polar Pca2₁ orthorhombic HfO2, (001) film at +3% biaxial strain
functional: r²SCAN+rVV10
remark: not checked against measurements
a-axis lattice parameter: 5.388 angstrom
b-axis length: 5.169 angstrom
lattice parameter c: 4.965 angstrom

gas-phase reaction SiMe3(OiPr) → SiMe3(OH) + propene
functional: PBE0-D3(BJ)
remark: not checked against measurements
ΔH‡ (298 K), one step: 251.9 kJ/mol
entropy of activation at 298 K and 1 bar (one step): 11 J/(mol K)

MgO, N on the O site, charge +2, spin 1/2, about C2v symmetry, nucleus: Mg with 5 O at 2.01 to 2.11 Å and 1 N at 2.33 Å, 2.33 Å from the atom with the most spin, mean of 2 alike
functional: HSE06
remark: this charge is never the stable one; the isotropic part lacks core polarization
²⁵Mg isotropic hyperfine coupling constant: -0.70 MHz
dipolar hyperfine constant b(²⁵Mg) with A∥ = a + 2b: -1.00 MHz

gas-phase SnH3Cl fragmenting into SnH3 and atomic chlorine
functional: B2GP-PLYP-D3(BJ)//ωB97X-D3(BJ)
remark: not checked against measurements
dissociation energy at 0 K: 3.92 eV